First-principles data

1. In3Al2P4Sb in Imm2, -1.6% uniaxial strain along [100]: SevenNet-0 (machine-learned potential) total energy per atom referenced to zero strain 1.465 meV/atom, uniaxial stress (+ tensile, − compressive) -1.132 GPa
2. wurtzite boron phosphide, +1% biaxial strain parallel to (101̄0): r²SCAN total energy per atom referenced to zero strain 3.186 meV/atom, average of the two in-plane principal stresses (tension taken as positive) 4.492 GPa
3. trigonal SnGe₁₂Si₃ in P3m1, No. 156, +1.5% biaxial strain parallel to (0001): DFT-LDA total energy per atom referenced to zero strain 5.366 meV/atom, average of the two in-plane principal stresses (tension taken as positive) 2.533 GPa
4. trigonal Cd₃Zn₃S₂Se₄ in P3m1, No. 156, +0.8% uniaxial deformation along [11̄00]: GGA-PBEsol total energy per atom referenced to zero strain 0.270 meV/atom, uniaxial stress (+ tensile, − compressive) 0.452 GPa
5. Li2Zn2AsP in Cm, -1.2% uniaxial strain along [100]: GGA-PBEsol total energy per atom referenced to zero strain 0.762 meV/atom, uniaxial stress (+ tensile, − compressive) -1.320 GPa
6. monoclinic Ba₂Ag₂S₂Se in C2/m, No. 12, +3% biaxial strain parallel to (001): DFT-LDA total energy per atom referenced to zero strain 15.20 meV/atom, average of the two in-plane principal stresses (tension taken as positive) 2.923 GPa
7. trigonal W₃MoS₅Se₃ in P3m1, No. 156, +1.6% uniaxial deformation along [112̄0]: GFN1-xTB (tight binding) (remark: doubtful: it relaxed to a cell whose proportions differ from the given one's by over 8%) total energy per atom referenced to zero strain 2.392 meV/atom, uniaxial stress (+ tensile, − compressive) 2.623 GPa
8. r-boron nitride in R3m, No. 160, -3% uniaxial deformation along [112̄0]: r2SCAN+rVV10 total energy per atom referenced to zero strain 23.30 meV/atom, uniaxial stress (+ tensile, − compressive) -28.65 GPa
9. trigonal ZnHgTe₂ in P3m1, No. 156, +3% equibiaxial strain in (112̄0), other strain components zero: r2SCAN+SOC total energy per atom referenced to zero strain 16.98 meV/atom, average of the two in-plane principal stresses (tension taken as positive) 2.678 GPa
10. monoclinic PoCl in C2/m, No. 12, +0.75% biaxial strain parallel to (001): r2SCAN+D3(BJ) total energy per atom referenced to zero strain 0.659 meV/atom, average of the two in-plane principal stresses (tension taken as positive) 0.443 GPa
11. AlSiS in R-3m, +1.5% biaxial strain in the (0001) plane, other dimensions held: r2SCAN+rVV10 total energy per atom referenced to zero strain 5.022 meV/atom, average of the two in-plane principal stresses (tension taken as positive) 2.486 GPa
12. orthorhombic In₂Ga₄AlP₇ in Imm2, No. 44, -2% uniaxial deformation along [100]: GGA-PBEsol total energy per atom referenced to zero strain 3.285 meV/atom, uniaxial stress (+ tensile, − compressive) -2.457 GPa
13. monoclinic MgCd₂SeSTe in Cm, No. 8, +3% biaxial strain parallel to (001): r²SCAN total energy per atom referenced to zero strain 8.823 meV/atom, average of the two in-plane principal stresses (tension taken as positive) 1.623 GPa
14. α-AgGaO2 in R-3m, +6.75% shear strain between [1-100] and [11-20]: PET-OMat-S (machine-learned potential) total energy per atom referenced to zero strain 12.26 meV/atom, σ_shear 4.636 GPa
15. orthorhombic CoMo₃ in Immm, No. 71, uniaxially strained by +1% along [001], zero transverse strain: EAM (force field) total energy per atom referenced to zero strain 1.308 meV/atom, uniaxial stress (+ tensile, − compressive) 2.797 GPa
16. tetragonal cadmium gallate in P4̄2m, No. 111, +2.4% biaxial strain parallel to (001): GFN1-xTB (tight binding) total energy per atom referenced to zero strain 5.034 meV/atom, average of the two in-plane principal stresses (tension taken as positive) 2.232 GPa